Calculated properties

Compound & Symmetry & Case & Functional & Remark & Surface energy γ [J/m²] & lab value \\
\hline
α-zirconium monosilicide(001) surface & Pnma & t_film = 5.3 Å & r²SCAN & - & 2.38 & - \\
C49 titanium disilicide(001) surface & - & t_film = 8.8 Å & PET-MAD-S 1.6 (machine-learned potential) & - & 1.88 & - \\
orthorhombic PtSi & Pnma & (001) surface, 8.9 Å film & GGA-PBE & doubtful: it includes the strain energy of another functional's geometry & 1.43 & - \\
GaPtCa(010) surface & Pnma & t_film = 8.8 Å & r²SCAN & - & 1.06 & - \\
HfSi & P63/mmc & (10-10) surface, 15.9 Å film & MS2 & doubtful: it includes the strain energy of another functional's geometry & 1.46 & - \\
Al2Ru & Fm-3m & (110) surface, 4.1 Å film & GGA-PBEsol & doubtful: it includes the strain energy of another functional's geometry & 1.65 & - \\
Ga3Ni2(0001) surface & P-3m1 & t_film = 4.9 Å & GGA-PBEsol & doubtful: it includes the strain energy of another functional's geometry & 1.52 & - \\
Fe & Fm-3m & (110) surface, 7.2 Å film & GGA-PBE & doubtful: it includes the strain energy of another functional's geometry & 3.17 & Fe (δ, Im-3m): mean surface energy = 2.22 J/m² (high temperature, printed temperature unit doubtful) \\